[PBE0-D3(BJ) on r2SCAN+rVV10 geometries] amorphous-phase La2Hf2O7, reaction Hf-O + NH3 → Hf-NH2 + H-O of one molecule with one Hf-O bond, one site chosen for a low-lying TS, bond length 2.03 Å, attacked Hf neighbors: 6 O, leaving O neighbors: 1 Hf + 3 La, angles to the bond: 87°, 95°, 96° (remark: a learned potential made the glass; the attacked bond doesn't fully break): computed Γ-point band gap of the product supercell = 6.05 eV
[PBE0-D3(BJ) on r2SCAN+rVV10 geometries] amorphous silicon oxycarbide with 9% C and no H (modelled as Si42C10O64), reaction Si-C + CH3OH → Si-OCH3 + H-C of one molecule with one Si-C bond, at one 1.92 Å bond picked as typical, with the attacked Si bonded to 2 O and 2 C, and the leaving C to 4 Si at angles of 100°, 110° and 113° to the bond (remark: the glass is a bond-switching model): computed Eg(Γ) before the molecule arrives = 6.71 eV, computed Γ-point electronic gap of the cell in the initial state (molecule in place, not yet reacted) = 5.94 eV, computed Eg(Γ) at the transition state = 6.27 eV, computed Γ-point band gap of the product supercell = 6.65 eV
[PBE0-D3(BJ) on r2SCAN+rVV10 geometries] amorphous hydrogenated silicon with 10 at.% hydrogen content (simulated as H12Si108), reaction Si-H + H2S → Si-SH + H2 of one molecule with one Si-H bond, typical bond of 1.5 Å, target Si with 1 H and 3 Si neighbours, departing H with 1 Si neighbours (remark: a learned potential made the glass): computed Eg(Γ) before the molecule arrives = 2.23 eV, computed Γ-point electronic gap of the cell in the initial state (molecule in place, not yet reacted) = 2.15 eV, computed Eg(Γ) at the transition state = 2.21 eV, computed Γ-point band gap of the product supercell = 2.22 eV
[PBE0-D3(BJ) on r2SCAN+rVV10 geometries] amorphous-phase LaAlO3, reaction La-O + CH3OH → La-OCH3 + H-O of one molecule with one La-O bond, site: one bond selected for low TS energy, length: 2.79 Å, attacked La neighbours: 6 O, leaving O neighbours: 4 La, angles to the bond at O: 87°, 127°, 130° (remark: a learned potential made the glass): computed Eg(Γ) before the molecule arrives = 6.04 eV
[PBE0-D3(BJ) on r2SCAN+rVV10 geometries] amorphous SnO2, reaction Sn-O + HCl → Sn-Cl + H-O of one molecule with one Sn-O bond, at one 2.07 Å bond picked as typical, with the attacked Sn bonded to 5 O, and the leaving O to 3 Sn at angles of 113° and 128° to the bond (remark: a learned potential made the glass; the molecule falls apart with no barrier; the attacked bond doesn't fully break): computed Γ-point band gap of the product supercell = 2.74 eV
[PBE0-D3(BJ) on r2SCAN+rVV10 geometries] Si40O40N18C10H14 model of amorphous SiOCN with 11 at.% hydrogen, reaction Si-O + H2S → Si-SH + H-O of one molecule with one Si-O bond, for one 1.61 Å bond taken as typical, with O (2-fold coordinated by Si, bond angle 152°) displaced from the attacked Si (coordinated to 2 O, 1 N and 1 C) (remark: the glass is a bond-switching model): computed Eg(Γ) before the molecule arrives = 6.04 eV, computed Γ-point electronic gap of the cell in the initial state (molecule in place, not yet reacted) = 5.74 eV
[PBE0-D3(BJ) on r2SCAN+rVV10 geometries] organosilicate glass (SiCOH) with one methyl group to three Si (modelled as Si30C10O55H30), reaction Si-O + HBr → Si-Br + H-O of one molecule with one Si-O bond, at one 1.63 Å bond picked as typical, with the attacked Si bonded to 3 O and 1 C, and the leaving O to 2 Si at an angle of 144° to the bond (remark: the glass is a bond-switching model; the attacked bond doesn't fully break): computed Γ-point band gap of the product supercell = 6.36 eV
[PBE0-D3(BJ) on r2SCAN+rVV10 geometries] amorphous hydrogenated silicon carbonitride (a-SiCN:H) containing 21 at.% hydrogen (Si46N32C26H28 model), reaction Si-N + H2 → Si-H + H-N of one molecule with one Si-N bond, one site chosen for a low TS energy: bond length 1.87 Å, Si under attack bound to 3 N and 1 C, departing N bound to 3 Si at 108° and 133° from the bond (remark: the glass is a bond-switching model; this glass's gap and easiest reactions may be those of defects): computed Eg(Γ) before the molecule arrives = 4.64 eV, computed Γ-point electronic gap of the cell in the initial state (molecule in place, not yet reacted) = 4.63 eV, computed Eg(Γ) at the transition state = 4.63 eV, computed Γ-point band gap of the product supercell = 4.60 eV
[PBE0-D3(BJ) on r2SCAN+rVV10 geometries] amorphous-phase HfSiO4, reaction Si-O + HBr → Si-Br + H-O of one molecule with one Si-O bond, at one 1.61 Å bond chosen for a low-energy saddle point, where the Si under attack has 4 O neighbours and the leaving O has 1 Si and 1 Hf, its other bond lying at 109° to this one (remark: a learned potential made the glass; the attacked bond doesn't fully break; a higher saddle may lie on the way): computed Eg(Γ) at the transition state = 6.20 eV
[PBE0-D3(BJ) on r2SCAN+rVV10 geometries] amorphous-phase Al2SiO5, reaction Si-O + HCl → Si-Cl + H-O of one molecule with one Si-O bond, attack on Si bonded to 4 O, cleaving one typical 1.61 Å bond to O that bridges 2 Si at 144° (remark: a learned potential made the glass): computed Eg(Γ) before the molecule arrives = 6.62 eV, computed Γ-point electronic gap of the cell in the initial state (molecule in place, not yet reacted) = 6.11 eV, computed Eg(Γ) at the transition state = 6.41 eV, computed Γ-point band gap of the product supercell = 6.49 eV
[PBE0-D3(BJ) on r2SCAN+rVV10 geometries] carbon-bridged OSG (SiCOH) with bridging CH2:O = 1:3 (model Si32C16O48H32), reaction Si-O + CH3OH → Si-OCH3 + H-O of one molecule with one Si-O bond, one typical bond, r = 1.62 Å, θ(Si–O–Si) = 133°, nearest neighbors of attacked Si: 3 O and 1 C, of leaving O: 2 Si (remark: the glass is a bond-switching model; the highest of 2 saddles): computed Eg(Γ) at the transition state = 7.29 eV
[PBE0-D3(BJ) on r2SCAN+rVV10 geometries] amorphous-phase GeSe, reaction Ge-Se + HCl → Ge-Cl + H-Se of one molecule with one Ge-Se bond, one site chosen for a low TS energy: bond length 2.41 Å, Ge under attack bound to 1 Se and 3 Ge, departing Se bound to 2 Ge, ∠Ge–Se–Ge = 113° (remark: a learned potential made the glass): computed Eg(Γ) before the molecule arrives = 1.99 eV, computed Γ-point electronic gap of the cell in the initial state (molecule in place, not yet reacted) = 2.01 eV
[PBE0-D3(BJ) on r2SCAN+rVV10 geometries] amorphous hydrogenated carbon (a-C:H) containing 36 at.% hydrogen (C96H54 model), reaction C=C + NH3 → C(NH2)-CH of one molecule with one C=C bond, at one 1.36 Å bond picked for a low transition state, with the attacked C bonded to 3 C, and the double bond's other C to 3 C at angles of 117° and 124° to the bond (remark: the glass is a bond-switching model): computed Eg(Γ) before the molecule arrives = 3.52 eV, computed Γ-point electronic gap of the cell in the initial state (molecule in place, not yet reacted) = 3.56 eV, computed Eg(Γ) at the transition state = 2.92 eV, computed Γ-point band gap of the product supercell = 3.69 eV
[PBE0-D3(BJ) on r2SCAN+rVV10 geometries] borophosphosilicate glass with three B and two P to 14 Si (modelled as Si28B6P4O75), reaction P=O + HCl → P(Cl)-OH of one molecule with one P=O bond, at one 1.45 Å bond picked for a low transition state, with the attacked P bonded to 4 O, and the double bond's O to 1 P (remark: the glass is a bond-switching model; the highest of 2 saddles): computed Eg(Γ) at the transition state = 6.15 eV
[r2SCAN+rVV10] amorphous-phase Hf2Si2O5N2, reaction Si-O + NH3 → Si-NH2 + H-O of one molecule with one Si-O bond, at one Si–O bond, 1.59 Å long, picked to give a low transition state, the attacked Si bound to 3 O and 1 N and the leaving O bound to 1 Si and 1 Hf at 132° to the bond (remark: a learned potential made the glass; the highest of 3 saddles): computed Eg(Γ) at the transition state = 3.34 eV
[PBE0-D3(BJ) on r2SCAN+rVV10 geometries] amorphous-phase Ga2O3, reaction Ga-O + H2 → Ga-H + H-O of one molecule with one Ga-O bond, one representative bond, d(Ga–O) = 1.92 Å, forming ∠Ga–O–Ga = 113° and 115°, attacked Ga bound to 5 O, leaving O to 3 Ga (remark: a learned potential made the glass): computed Eg(Γ) before the molecule arrives = 4.52 eV, computed Γ-point electronic gap of the cell in the initial state (molecule in place, not yet reacted) = 4.60 eV
[PBE0-D3(BJ) on r2SCAN+rVV10 geometries] amorphous-phase La2Si2O7, reaction La-O + HBr → La-Br + H-O of one molecule with one La-O bond, attack on the La of one LaO9 unit, at a 2.64 Å bond selected for a low-lying product, leaving O shared by 3 La at 95° and 138° to that bond (remark: a learned potential made the glass; the molecule falls apart with no barrier; the attacked bond doesn't fully break): computed Γ-point band gap of the product supercell = 6.22 eV
[PBE0-D3(BJ) on r2SCAN+rVV10 geometries] amorphous-phase Al3O3N, reaction Al-O + HCl → Al-Cl + H-O of one molecule with one Al-O bond, for one 1.7 Å Al–O bond selected for low product energy, attacked Al coordinated by 4 O, leaving O by 2 Al, Al–O–Al angle 166° (remark: a learned potential made the glass; the molecule falls apart with no barrier; the attacked bond doesn't fully break): computed Γ-point band gap of the product supercell = 5.59 eV
[PBE0-D3(BJ) on r2SCAN+rVV10 geometries] amorphous ZnSnO3, reaction Zn-O + H2 → Zn-H + H-O of one molecule with one Zn-O bond, at one 1.88 Å bond picked for a low product, with the attacked Zn bonded to 4 O, and the leaving O to 3 Zn at angles of 97° and 101° to the bond (remark: a learned potential made the glass; reducing the cations instead may be far more favourable; the molecule falls apart with no barrier): computed Γ-point band gap of the product supercell = 3.40 eV
[PBE0-D3(BJ) on r2SCAN+rVV10 geometries] amorphous-phase Si4O5N2, reaction Si-N + HCl → Si-Cl + H-N of one molecule with one Si-N bond, cleavage of one typical 1.73 Å bond between the attacked Si (bonded to 2 O, 2 N) and N (bonded to 3 Si, at 123° and 125° to the cleaved bond) (remark: a learned potential made the glass; the attacked bond doesn't fully break; a higher saddle may lie on the way): computed Eg(Γ) at the transition state = 6.01 eV
[PBE0-D3(BJ) on r2SCAN+rVV10 geometries] amorphous WO3, reaction W-O + H2O → W-OH + H-O of one molecule with one W-O bond, at one 1.83 Å bond picked as typical, with the attacked W bonded to 6 O, and the leaving O to 2 W at an angle of 112° to the bond (remark: a learned potential made the glass; its cells are open ones, with large voids; the attacked bond doesn't fully break): computed Eg(Γ) at the transition state = 4.07 eV, computed Γ-point band gap of the product supercell = 4.19 eV
[PBE0-D3(BJ) on r2SCAN+rVV10 geometries] amorphous-phase TeO2, reaction Te-O + H2O → Te-OH + H-O of one molecule with one Te-O bond, attack on Te bonded to 4 O, cleaving one typical 2.02 Å bond to O that bridges 2 Te at 119° (remark: a learned potential made the glass): computed Eg(Γ) before the molecule arrives = 4.68 eV, computed Γ-point electronic gap of the cell in the initial state (molecule in place, not yet reacted) = 4.78 eV
[PBE0-D3(BJ) on r2SCAN+rVV10 geometries] amorphous-phase In2O3, reaction In-O + H2 → In-H + H-O of one molecule with one In-O bond, for one 2.23 Å In–O linkage taken as typical, its attacked In having 6 bonds to O and its outgoing O bridging 4 In at 101°, 103° and 114° to the linkage (remark: a learned potential made the glass; reducing the cations instead may be far more favourable): computed Eg(Γ) at the transition state = 2.90 eV, computed Γ-point band gap of the product supercell = 2.65 eV
[PBE0-D3(BJ) on r2SCAN+rVV10 geometries] amorphous Ta2O5, reaction Ta-O + CH3OH → Ta-OCH3 + H-O of one molecule with one Ta-O bond, at one 2.03 Å bond picked as typical, with the attacked Ta bonded to 6 O, and the leaving O to 3 Ta at angles of 130° and 135° to the bond (remark: a learned potential made the glass): computed Eg(Γ) before the molecule arrives = 5.52 eV, computed Γ-point electronic gap of the cell in the initial state (molecule in place, not yet reacted) = 5.38 eV